Computed values

hydroxylated monoclinic HfO₂ (-111) facet with 2.3 terminal OH and 2.3 μ-OH groups per nm², C atom (bonded to 3 H and C; one of 2 alike) of intact adsorbed Hf(MeCp)2Me(OMe), surface coverage 0.76 nm⁻² by PBEsol ΔSCF on r²SCAN+rVV10 geometries (remark: its lab check passed, but had no case like this) -> C 1s XPS binding energy referred to the vacuum level of the surface before adsorption and calibrated to a single measured peak 289.73 eV
non-crystalline In–Ga–Zn oxide with [In]:[Ga]:[Zn] = 1:4:1, Ga atom (neighbours O at 1.84, 1.85, 1.98 and 2.28 Å; H at 1.60 Å; nearest metal Ga at 3.03 Å; 1.6 Å from the defect) at an O vacancy holding one H (charge +1; as H on metal; the missing O was bonded to 3 Ga; nearest metals Ga at 1.8 Å, Ga at 2.0 Å, Ga at 2.2 Å, Ga at 3.1 Å and Zn at 3.1 Å) by LAK ΔSCF on r²SCAN geometries (remark: not checked against measurements; a learned potential made the glass; without the cell's charged background, about 0.2 eV higher per unit of positive charge) -> ΔE_B(Ga 2p) with respect to the pristine-film Ga average 0.21 eV
Al(N(CH3)2)2Cp adsorbed on Al-terminated γ-TiAl(110) by detailed balance with unit sticking on optB88-vdW//rev-vdW-DF2 (remark: the same calculation in rev-vdW-DF2 missed its lab check on binding energies) -> log10 of the thermal desorption rate constant k_des in s⁻¹ at 200 °C -6.6, log10 of the thermal desorption rate constant k_des in s⁻¹ at 300 °C -1.8, log10 of the thermal desorption rate constant k_des in s⁻¹ at 400 °C 1.5
4H-silicon carbide [P6₃mc, no. 186], platinum-for-silicon substitution (Pt_{Si}), hexagonal Si position in the 4H lattice, charge q = -1, 3 unpaired e⁻, free-carrier scattering omitted, defects at 1E20/cm3, directional avg. by HSE06 (partly with r²SCAN force constants) + T-matrix and Boltzmann transport (remark: the same calculation in r2SCAN missed its lab check on dopants that give free carriers; the defect's scattering is probably a little low; leaves out scattering by the defect's spin or reorientation; from a small supercell, whose images affect the defect strongly) -> phonon thermal conductivity at 200 K 183 W/m·K, phonon thermal conductivity at 400 K 117 W/m·K, phonon thermal conductivity at 600 K 87.5 W/m·K
Ru(0001)-(1×1)-H with H in fcc sites, reaction HfCp(NMe2)3 → Hf(C5H5)(NMe2)2* + NMe2* (HfCp(NMe2)3 = (cyclopentadienyl)tris(dimethylamido)hafnium), cell footprint 1.01 nm² by r²SCAN+rVV10 (remark: crowded by its periodic images) -> net Bader charge of the reacting Hf atom at the TS 2.28 e, net Bader charge of the reacting N atom at the TS -1.01 e
monoclinic zirconium dioxide [P2₁/c, no. 14], vacancy-mediated nitrogen diffusion on the oxygen sublattice, path: the lowest for long-range travel within one plane, charge +1 by r2SCAN meta-GGA (remark: a rival form or path lies close; not checked against measurements) -> ΔP_min, lowest principal value of the transition-state elastic dipole tensor less the orientational average of the ground-state one (P > 0 for expansion) -7.2 eV, middle eigenvalue of ΔP = P_saddle − ⟨P_ground state⟩, with ⟨ ⟩ the average over orientations (positive for lattice expansion) -0.3 eV, largest principal value of the saddle-point elastic dipole tensor relative to the orientationally averaged ground-state dipole tensor (positive for lattice expansion) 1.5 eV
non-crystalline In–Ga–Zn oxide with [In]:[Ga]:[Zn] = 2:1:3, In atom (bonded to 4 O and 1 H; to 4 O without the defect; 1.96 Å from the defect) at interstitial H (charge -1; as H on metal; nearest metals Zn at 1.7 Å, In at 2.0 Å, Zn at 3.0 Å, In at 3.0 Å and Zn at 3.5 Å) by HSE06 on r²SCAN geometries (remark: such values missed their lab check, which had only other elements; a learned potential made the glass; usually not the lowest form at this charge) -> ¹¹⁵In nuclear quadrupole coupling constant (C_Q) -179 MHz
cyclo[C(CH₂CH₃)(O)CHCCHCH]* + O* → cyclo[C(CH₂CH₃)(O)CCCHCH]* + OH* on Rh(211) by rev-vdW-DF2 (remark: this method missed its lab check) -> activation energy E_a (reference: reactants adsorbed separately) 0.96 eV
aqueous cleavage of the Ge-O bond of Ge(OH)3-OSiH3 (a cluster model of SiGe's oxide) by two HF, microsolvated by 3 additional H2O, c(preassociated etchant) = 1 mol/L, associative path by ωB97M-V/SMD//B3LYP-D4 (remark: this method missed its lab check) -> activation free energy at 25 °C (largest rise from the reactants or any earlier minimum) 38.9 kJ/mol, log10(k_Eyring/s⁻¹) per bond at 25 °C with 1 mol/L pre-associated etchant 6.0
dried amorphous SiO2, with strained, exposed Si and 1.4 free OH per nm², O atom (bonded to H and C, and to Si of the surface) of intact adsorbed MeOH, coverage 0.69 per nm² by r²SCAN ΔSCF on r²SCAN+rVV10 geometries (remark: not checked against measurements; one small patch, and a learned potential made the glass; the surface is metastable, as it has a lower form) -> ΔBE(O 1s) vs. O bonded to H and C in MeOH(g) 2.43 eV, initial-state part of the O 1s shift (relative to O bonded to H and C in gaseous MeOH) 3.77 eV, final-state (screening) part of the O 1s shift (relative to O bonded to H and C in gaseous MeOH) -1.34 eV
reaction CoF₃(g) → CoF₂(g) + F(g) by r²SCAN-D4//ωB97X-D3(BJ) (remark: not checked against measurements) -> bond cleavage energy at 0 K 3.67 eV
gaseous tris(dimethylamido)aluminium (Al(NMe2)3), C atom (bonded to 3 H and N; one of 6 alike), isolated gas-phase molecule by r²SCAN+rVV10 -> minimum bond distance r_min(C–H) 1.09 Å, length of the longest carbon–hydrogen bond 1.10 Å, bond distance R(C–N) 1.45 Å
bare RuAl(110) surface, N atom (in H4NSi3; bonded to 3 Si) of reacted trisilylamine (split into H4NSi3 (on Al and Ru) and 5 × H (on Ru)), surface coverage 1.00 nm⁻² by r²SCAN on r²SCAN+rVV10 geometries (remark: other products may be lower) -> atoms-in-molecules (AIM) charge on N in the ground state -2.35 e, atoms-in-molecules (AIM) charge on N with the core vacancy present and its charge counted -1.81 e, ΔN_Bader of the adsorbate (core-hole state minus ground state, overestimates charge transfer) 1.01
gas-phase reaction Mo(NMe2)5 → MoH(NMe2)4 + MeN=CH2 by transition-state theory on ωB97M-V//PBE0-D3(BJ) (remark: not checked against measurements) -> log10[k∞(200 °C)/s⁻¹] 0.0, log10[k∞(300 °C)/s⁻¹] 2.4, log10[k∞(400 °C)/s⁻¹] 4.0
Mo(110) with one threefold-site O atom per two top-layer Mo atoms (2×1 periodicity), N atom (bonded to 2 C and Zr, and to Mo of the surface; one of 3 alike) of intact adsorbed ZrCp(NMe2)3, surface coverage 0.89 nm⁻² by r²SCAN ΔSCF on r²SCAN+rVV10 geometries (remark: not checked against measurements; at best metastable, as a reacted form is lower) -> N 1s XPS chemical shift vs. N bonded to 2 C and Zr in gas-phase CpZr[N(CH3)2]3 (adsorbate-free surface work function added) 0.11 eV, initial-state part of the N 1s shift (relative to N bonded to 2 C and Zr in gaseous ZrCp(NMe2)3, after adding the adsorbate-free surface's work function) 2.38 eV, final-state (screening) part of the N 1s shift (relative to N bonded to 2 C and Zr in gaseous ZrCp(NMe2)3, after adding the adsorbate-free surface's work function) -2.27 eV
clean (001) surface of C54-TiSi₂, tetrakis(dimethylamido)hafnium adsorbed on a full inhibitor layer of pyridine (bound by pyridine → C5H4N* + H*; 3.8 per nm²), less one molecule per cell,, A = 1.57 nm², P = 10 Pa by transition-state theory on r²SCAN+rVV10 (remark: not checked against measurements; the slab has a lower form; with estimated vibrations) -> log10 θ_eq of the intact molecule at 250 °C, neglecting reactions -6.9